Simulation summary

* trigonal Ta₈Si₃C in #164: PBEsol near-Fermi-level density of states (DOS, window half-width ≈ 0.4 eV) 0.505 states/eV per atom, max. Γ phonon freq. (computed cell) 524.3 1/cm, ΔH_mix relative to Ta₂C (P-3m1) and Ta₂Si (P-3m1) 148.9 meV atom⁻¹